First-principles data

crystal, space group, system, method, remark, result
amorphous InGaZnO4 quenched at 270 K/ps, -, "O atom (neighbours Zn at 1.98 Å (which has 4 O), Zn at 1.98 Å (5 O), In at 2.08 Å (4 O), Zn at 2.19 Å (4 O); 3.14 Å from the defect) at an O vacancy holding one H (charge -1; as H on metal; the missing O was bonded to 2 In and 1 Ga; nearest metals Ga at 1.6 Å, In at 2.1 Å, In at 2.7 Å, Ga at 3.5 Å and Ga at 3.6 Å)", HSE06 ΔSCF on r²SCAN geometries, "not checked against measurements; a learned potential made the glass; it may ionize in a larger cell; metals trap two of the electrons, and in HSE06 such forms are almost never as stable as charge +1; without the cell's charged background, about 0.2 eV higher per unit of positive charge", core-level O 1s binding-energy shift (relative to its element's mean in the defect-free film) -0.41 eV
aqueous species Cd(NH2OH)(H2O)5²⁺, -, "octahedral, singlet, ligand bound by 1 amine N, protonated at O on N; ligand, in any protonation state: hydroxylamine", B3LYP-D4/C-PCM with no outer waters, -, bond length from Cd to the ligand's amine N 2.337 Å; shortest bond length from Cd to water 2.334 Å; longest bond length from Cd to water 2.371 Å
clean (0001) facet of Ru, -, "TiCl4 adsorbed on a full inhibitor layer of acetic acid (bound by AcOH → C2H3O2* + ½ H2; 7.6 per nm²), less one molecule per cell,, lateral cell area: 1.57 nm²", r²SCAN+rVV10, not checked against measurements, molecular adsorption energy (negative if bound) -0.68 eV
Cu (copper), Fm-3m, Ni impurity, PBEsol on r²SCAN geometries, the same calculation in r2SCAN missed its lab check on differences between solutes, "equilibrium activation energy of diffusion by vacancies, from its most stable site 2.43 eV"
bare (110) face of RuAl, -, "Nb atom (in Cl3Nb; bonded to 3 Cl, and to 2 Ru and 2 Al of the surface) of reacted NbCl5 (split into Cl3Nb (on Al and Ru) and 2 × Cl (on Al and Ru)), 1.00 nm⁻² coverage", RPBE ΔSCF on r²SCAN+rVV10 geometries, not checked against measurements; other products may be lower; less sure for a transition metal in a compound, "core-level Nb 3d5/2 binding-energy shift (relative to Nb bonded to 5 Cl in gaseous NbCl5, after adding the adsorbate-free surface's work function) -5.25 eV"
(0001) face of alpha-quartz SiO2 bearing 9.7 geminal silanols per square nanometer, -, "etch step (*O)SiF3 + HBr(g) → *OH + SiBrF3(g) (HBr breaking the last Si-O back bond; once the site has reacted with 1 HF), periodic slab with a lateral area of 1.44 nm²", transition-state theory on HSE06-D3(BJ)//r²SCAN+rVV10 with a CCSD(T) cluster correction, r2SCAN+rVV10 missed its lab check on barriers, "log10 of the rate of crossing the barrier in s⁻¹ (from the gas at 1 Torr, per free site, 25 °C) -25.2; log10 of the rate of crossing the barrier in s⁻¹ (from the gas at 1 Torr, per free site, 250 °C) -13.5; log10 of the rate of crossing the barrier in s⁻¹ (from the gas at 1 Torr, per free site, 600 °C) -7.2; log10 of the rate constant of crossing the barrier in s⁻¹ (from the adsorbed state, 25 °C) -18.5; log10 of the rate constant of crossing the barrier in s⁻¹ (from the adsorbed state, 250 °C) -5.3"
baddeleyite-type hafnium dioxide, -, "interstitial hydrogen atom, net charge -1 e", DFT-PBEsol, -, on-site force constant of H (softest direction) 2.8 eV/Å²; on-site force constant of H (intermediate direction) 6.8 eV/Å²; on-site force constant of H (stiffest direction) 8.0 eV/Å²
zinc-blende cadmium(II) sulfide, F-43m, interstitial boron atom, DFT (r2SCAN), -, "distance from the B atom to its nearest neighbour, S (charge +3) 1.84 Å; distance from the B atom to its nearest neighbour, S (charge +1) 1.66 Å"
gas-phase reaction PH2(NHtBu) → PH2(NH2) + Me2C=CH2, -, -, transition-state theory on CCSD(T)//PBE0-D3(BJ), not checked against measurements, log10 of the high-pressure rate constant in s⁻¹ (200 °C) -19.1; log10 of the high-pressure rate constant in s⁻¹ (300 °C) -13.3; log10 of the high-pressure rate constant in s⁻¹ (400 °C) -9.2
"bare NiSi(010) surface, indexed in Pnma with b as the shortest axis", -, "reaction Ru(tmm)(CO)3 → Ru(tmm)(CO)2* + CO* (Ru(tmm)(CO)3 = tricarbonyl(trimethylenemethane)ruthenium) at a full inhibitor layer of aniline (bound by aniline → C6H6N* + H*; 2.7 per nm²), 1.13 nm² supercell, gas pressure 10 Pa", transition-state theory on rev-vdW-DF2//r²SCAN+rVV10, "not checked against measurements; from a constrained structure, not a true saddle; the product can fall back, so it assumes a further step that takes 1 s; the slab has a lower form; with estimated vibrations", "log10 of the net rate per site in s⁻¹, ignoring competing reactions (150 °C) -21.0; log10 of the net rate per site in s⁻¹, ignoring competing reactions (250 °C) -20.0; log10 of the net rate per site in s⁻¹, ignoring competing reactions (350 °C) -19.3"
"H-capped silicon (100)-(2×1) surface, one H on each atom of the dimers", -, "reaction Mo(MeCp)(CO)2(NO) → Mo(CO)2(NO)* + MeCp* (opening one of the surface's Si-Si bonds; Mo(MeCp)(CO)2(NO) = dicarbonyl(methylcyclopentadienyl)(nitrosyl)molybdenum), 1.18 nm² supercell, gas pressure 10 Pa", transition-state theory on rev-vdW-DF2//r²SCAN+rVV10, this method missed its lab check on sticking probabilities; a lower path may exist; with estimated vibrations, log10 of the rate constant of the reaction from the adsorbed state in s⁻¹ (250 °C) -13.7
amorphous In-Ga-Zn-O (In:Ga:Zn = 5:1:6), -, "O atom (bonded to 2 In and 1 Zn; to 2 In and 2 Zn without the defect; 2.27 Å from the defect) at an O vacancy (charge 0; the missing O was bonded to 1 In, 1 Ga and 1 Zn; nearest metals Zn at 1.5 Å, Ga at 1.7 Å, In at 2.7 Å, Zn at 3.2 Å and Zn at 3.4 Å)", DFT (r2SCAN), not checked against measurements; a learned potential made the glass; it may ionize in a larger cell; with the core hole its sign may differ, initial-state O 1s binding-energy shift (relative to its element's mean in the defect-free film) -0.54 eV; initial-state O 1s binding-energy shift (relative to the same atom without the defect) -0.05 eV
dissociative ionization of gaseous SOCl2 into SOCl + Cl⁺ + 2 e⁻ by electron impact, -, -, CCSD(T)//ωB97X-D3(BJ), not checked against measurements, thermochemical threshold energy at 0 K 15.04 eV
one Bi atom on defect-free freestanding single-layer 1T-ZrS2, -, -, r²SCAN+rVV10, this method missed its lab check; may not be converged, "binding energy (at its deepest site, against the free atom, positive if bound) 0.45 eV; energy relative to the free atom (at the transition state for passing through) 3.11 eV; energy relative to bulk Bi (at its deepest site) 2.10 eV; energy relative to bulk Bi (at the transition state for passing through) 5.65 eV"
an isolated pair of neutral V and Hf atoms, -, "lowest electronic state found, relative to the separate atoms", scalar-relativistic LDA, not checked against measurements, interaction energy (0.7 Å apart) 622.8 eV; interaction energy (0.8 Å apart) 353.0 eV; interaction energy (0.9 Å apart) 203.0 eV
gas-phase dissociative ionization e⁻ + Et2S2 → CH3CH2SSCH2CH2⁺ (rearranged) + H + 2 e⁻, -, parent molecule: diethyl disulfide, r²SCAN-D4//ωB97X-D3(BJ), not checked against measurements, thermochemical threshold energy at 0 K 10.26 eV